Simulation summary

formula, case, theory, remark, result
a-InGaO (In:Ga = 1:2), "O atom (bonded to 3 Ga; 2.64 Å from the defect) at an O vacancy (charge 0; the missing O was bonded to 2 In and 2 Ga; nearest metals Ga at 1.5 Å, In at 1.8 Å, In at 2.2 Å, Ga at 2.5 Å and Ga at 3.7 Å)", LAK on r2SCAN geometries, such values missed their lab check; a learned potential made the glass, ¹⁷O quadrupolar coupling constant C_Q 5.20 MHz
a-InZnO (In:Zn = 1:2), "O atom (bonded to 2 In and 2 Zn at 1.96 to 2.24 Å), defect-free quenched configuration #4", LAK on r2SCAN geometries, such values missed their lab check; a learned potential made the glass, ¹⁷O quadrupolar coupling constant C_Q -1.59 MHz
a-GaZnO (Ga:Zn = 1:2), "O atom (bonded to 1 Ga and 2 Zn; 3.19 Å from the defect) at an O vacancy holding two H (charge +2; as one H on metal and a hydroxyl; the missing O was bonded to 1 Ga and 3 Zn; nearest metals Ga at 1.7 Å, Zn at 2.3 Å, Zn at 2.8 Å, Zn at 3.0 Å and Zn at 3.4 Å)", r²SCAN, such values missed their lab check; a learned potential made the glass, ¹⁷O quadrupolar coupling constant C_Q 4.61 MHz; asymmetry parameter of the nuclear quadrupole interaction 0.83
a-InGaZnO (In:Ga:Zn = 4:2:3), "O atom (bonded to 3 In; 3.15 Å from the defect) at an O vacancy (charge 0; the missing O was bonded to 2 In and 1 Zn; nearest metals In at 1.8 Å, Zn at 2.0 Å, In at 2.1 Å, In at 3.5 Å and Ga at 3.5 Å)", LAK on r2SCAN geometries, "such values missed their lab check; a learned potential made the glass; the sign means little, as η is near 1", ¹⁷O quadrupolar coupling constant C_Q 3.13 MHz
amorphous In-Ga-Zn oxide (In:Ga:Zn = 1:1:4), "O atom (bonded to 1 In, 1 Ga and 2 Zn; 1.63 Å from the defect) at an O vacancy (charge +2; the missing O was bonded to 1 Ga and 3 Zn; nearest metals Ga at 1.8 Å, Zn at 2.0 Å, Zn at 2.3 Å, Zn at 2.5 Å and Ga at 2.9 Å)", HSE06 on r2SCAN geometries, such values missed their lab check; a learned potential made the glass, ¹⁷O quadrupolar coupling constant C_Q 1.88 MHz
a-InGaZnO (In:Ga:Zn = 2:1:3), "O atom (bonded to 2 In and 1 Zn at 1.95 to 2.12 Å), defect-free quenched configuration #3", r2SCAN with semicore states, such values missed their lab check; a learned potential made the glass, ¹⁷O quadrupolar coupling constant C_Q 4.78 MHz
a-InZnO (In:Zn = 1:1), "O atom (bonded to 2 In and 2 Zn at 1.96 to 2.26 Å), defect-free quenched configuration #6", LAK on r2SCAN geometries, such values missed their lab check; a learned potential made the glass, ¹⁷O quadrupolar coupling constant C_Q -1.34 MHz
a-InGaZnO (In:Ga:Zn = 1:3:6), "O atom (bonded to 1 Ga and 3 Zn; 3.25 Å from the defect) at an O vacancy (charge 0; the missing O was bonded to 2 Ga and 2 Zn; nearest metals Ga at 1.5 Å, Zn at 1.6 Å, Zn at 2.3 Å, Ga at 2.7 Å and Ga at 3.5 Å)", r²SCAN, such values missed their lab check; a learned potential made the glass, ¹⁷O quadrupolar coupling constant C_Q 4.02 MHz; asymmetry parameter of the nuclear quadrupole interaction 0.69
a-InGaZnO (In:Ga:Zn = 2:3:1), "O atom (bonded to 2 Ga and 1 Zn; 3.88 Å from the defect) at interstitial H (charge -1; as a hydroxyl; nearest metals Ga at 2.3 Å, In at 2.7 Å, In at 2.8 Å, In at 3.1 Å and Ga at 3.2 Å)", LAK on r2SCAN geometries, "such values missed their lab check; a learned potential made the glass; it may ionize in a larger cell; metals trap two of the electrons, and in HSE06 such forms are almost never as stable as charge +1", ¹⁷O quadrupolar coupling constant C_Q 5.02 MHz
a-InGaZnO (In:Ga:Zn = 1:1:2), "O atom (bonded to 3 In; 2.72 Å from the defect) at interstitial H (charge -1; as H on metal; nearest metals Zn at 1.7 Å, Zn at 1.8 Å, Zn at 2.8 Å, Zn at 3.0 Å and In at 3.0 Å)", LAK on r2SCAN geometries, such values missed their lab check; a learned potential made the glass; usually not the lowest form at this charge, ¹⁷O quadrupolar coupling constant C_Q 4.62 MHz
amorphous In-Ga oxide (In:Ga = 2:1), "O atom (bonded to 2 In and 1 Ga at 1.81 to 2.25 Å), defect-free, quenched sample 6", r2SCAN with semicore states, such values missed their lab check; a learned potential made the glass, ¹⁷O quadrupolar coupling constant C_Q -5.72 MHz
a-InZnO (In:Zn = 2:1), "O atom (bonded to 3 In and 1 Zn; 3.24 Å from the defect) at an O vacancy (charge +2; the missing O was bonded to 3 In; nearest metals In at 1.9 Å, In at 2.2 Å, In at 2.5 Å, In at 3.0 Å and In at 3.2 Å)", r²SCAN, such values missed their lab check; a learned potential made the glass, ¹⁷O quadrupolar coupling constant C_Q -2.15 MHz; asymmetry parameter of the nuclear quadrupole interaction 0.51
a-InGaZnO (In:Ga:Zn = 1:4:1), "O atom (bonded to 3 Ga; 2.59 Å from the defect) at interstitial H (charge -1; as a hydroxyl; nearest metals Ga at 2.4 Å, In at 2.7 Å, Ga at 3.0 Å, Ga at 3.3 Å and Ga at 3.4 Å)", HSE06 on r2SCAN geometries, "such values missed their lab check; a learned potential made the glass; metals trap two of the electrons, and in HSE06 such forms are almost never as stable as charge +1; includes a lasting rearrangement of the glass", ¹⁷O quadrupolar coupling constant C_Q 6.34 MHz
amorphous InGaZnO₄ quenched at 3 K/ps, "O atom (bonded to 3 In; 2.83 Å from the defect) at interstitial H (charge +1; as a hydroxyl; nearest metals Ga at 2.5 Å, In at 2.7 Å, Ga at 2.9 Å, In at 3.1 Å and Zn at 3.1 Å)", LAK on r2SCAN geometries, such values missed their lab check; a learned potential made the glass, ¹⁷O quadrupolar coupling constant C_Q 4.28 MHz
amorphous In-Ga-Zn oxide (In:Ga:Zn = 3:1:1), "O atom (bonded to 3 In and 1 Ga; 2.90 Å from the defect) at an O vacancy holding one H (charge +1; as H on metal; the missing O was bonded to 3 In; nearest metals In at 2.0 Å, In at 2.1 Å, In at 2.3 Å, Zn at 2.8 Å and Ga at 3.3 Å)", LAK on r2SCAN geometries, such values missed their lab check; a learned potential made the glass; includes a lasting rearrangement of the glass, ¹⁷O quadrupolar coupling constant C_Q 2.96 MHz
amorphous In-Ga-Zn oxide (In:Ga:Zn = 5:1:6), "O atom (bonded to 1 Ga and 2 Zn; 3.44 Å from the defect) at interstitial H (charge -1; as a hydroxyl; nearest metals Zn at 2.4 Å, Zn at 2.4 Å, In at 2.6 Å, In at 2.7 Å and Ga at 3.1 Å)", r²SCAN, "such values missed their lab check; a learned potential made the glass; it may ionize in a larger cell; metals trap two of the electrons, and in HSE06 such forms are almost never as stable as charge +1", ¹⁷O quadrupolar coupling constant C_Q 3.32 MHz; asymmetry parameter of the nuclear quadrupole interaction 0.82
amorphous In-Ga-Zn oxide (In:Ga:Zn = 3:2:1), "O atom (bonded to 1 In and 2 Ga; 3.02 Å from the defect) at interstitial H (charge +1; as a hydroxyl; nearest metals Ga at 2.5 Å, In at 2.6 Å, In at 2.8 Å, In at 3.1 Å and In at 3.3 Å)", r²SCAN, such values missed their lab check; a learned potential made the glass, ¹⁷O quadrupolar coupling constant C_Q 5.15 MHz; asymmetry parameter of the nuclear quadrupole interaction 0.50
non-crystalline Ga₂O₃, "O atom (bonded to 3 Ga; 3.11 Å from the defect) at an O vacancy holding one H (charge +1; as H on metal; the missing O was bonded to 3 Ga; nearest metals Ga at 1.9 Å, Ga at 2.2 Å, Ga at 2.6 Å, Ga at 2.7 Å and Ga at 2.9 Å)", r²SCAN, such values missed their lab check; a learned potential made the glass, ¹⁷O quadrupolar coupling constant C_Q 5.17 MHz; asymmetry parameter of the nuclear quadrupole interaction 0.68
a-InGaO (In:Ga = 1:1), "O atom (bonded to 3 In and 1 Ga; 3.21 Å from the defect) at an O vacancy (charge +2; the missing O was bonded to 1 In and 2 Ga; nearest metals Ga at 1.8 Å, Ga at 2.3 Å, In at 2.5 Å, In at 3.1 Å and In at 3.4 Å)", r²SCAN, "such values missed their lab check; a learned potential made the glass; the sign means little, as η is near 1", ¹⁷O quadrupolar coupling constant C_Q -2.71 MHz; asymmetry parameter of the nuclear quadrupole interaction 0.94
a-InGaZnO (In:Ga:Zn = 1:2:1), "O atom (bonded to 1 Ga and 3 Zn; 3.15 Å from the defect) at an O vacancy (charge +2; the missing O was bonded to 2 Ga and 1 Zn; nearest metals Ga at 1.9 Å, Zn at 2.3 Å, Ga at 2.6 Å, Zn at 3.2 Å and Zn at 3.2 Å)", LAK on r2SCAN geometries, "such values missed their lab check; a learned potential made the glass; the sign means little, as η is near 1", ¹⁷O quadrupolar coupling constant C_Q -2.64 MHz
a-InZnO (In:Zn = 1:5), "O atom (bonded to 1 In and 2 Zn at 1.90 to 2.15 Å), defect-free quenched configuration #6", LAK on r2SCAN geometries, such values missed their lab check; a learned potential made the glass, ¹⁷O quadrupolar coupling constant C_Q 4.16 MHz
amorphous Ga-Zn oxide (Ga:Zn = 2:1), "O atom (bonded to 1 Ga and 2 Zn; 3.89 Å from the defect) at an O vacancy with two H 3.4 and 5.8 Å away (charge +2; as one H on metal and a hydroxyl; the missing O was bonded to 2 Ga and 1 Zn; the metals nearest to the vacant site are Ga at 1.7 Å, Ga at 2.0 Å, Zn at 2.2 Å, Ga at 3.3 Å and Zn at 3.4 Å)", LAK on r2SCAN geometries, such values missed their lab check; a learned potential made the glass; includes a lasting rearrangement of the glass, ¹⁷O quadrupolar coupling constant C_Q 5.03 MHz
amorphous In-Ga-Zn oxide (In:Ga:Zn = 4:1:1), "O atom (bonded to 3 In; 2.67 Å from the defect) at an O vacancy holding one H (charge +1; as H on metal; the missing O was bonded to 2 In, 1 Ga and 1 Zn; nearest metals Ga at 1.9 Å, In at 2.3 Å, Zn at 2.5 Å, In at 2.7 Å and In at 3.9 Å)", r²SCAN, such values missed their lab check; a learned potential made the glass, ¹⁷O quadrupolar coupling constant C_Q 5.29 MHz; asymmetry parameter of the nuclear quadrupole interaction 0.30
a-GaZnO (Ga:Zn = 1:5), "O atom (bonded to 4 Zn at 1.96 to 2.09 Å), defect-free quenched configuration #7", r2SCAN with semicore states, such values missed their lab check; a learned potential made the glass, ¹⁷O quadrupolar coupling constant C_Q -1.62 MHz